First-principles data

Compound, Space group, Functional, P_sp [μC/cm²], Upper limit of the energy barrier to polarisation reversal [meV/atom], Upper bound to the double-well depth of the polar distortion [meV/atom], Intrinsic coercive field E_c (upper bound) [MV/cm], Energy of the nonpolar reference structure relative to the polar phase [meV/atom]
orthorhombic Ba₃SnS₄, #25, r2SCAN+rVV10, 19.1, 32.8, 32.8, 15.0, 32.8